First-principles data

GGA-PBEsol predicts that TiIrCdAl (F-43m) (remark: without LO-TO splitting) has a highest zone-center phonon frequency of 269 cm-1. GGA-PBEsol gives orthorhombic CsTlTiCl5Br (Imm2) (remark: without LO-TO splitting) a highest zone-center phonon frequency of 328 cm-1. r²SCAN gives tetragonal CsNaLiTaS4 (I-4) (remark: without LO-TO splitting) a highest zone-center phonon frequency of 437 cm-1. bond-order (force field) predicts that orthorhombic Cd5Se3Te2 (Imm2) (+1.6% biaxial strain in the (010) plane, other dimensions held) (remark: without LO-TO splitting) has a highest zone-center phonon frequency of 212 cm-1.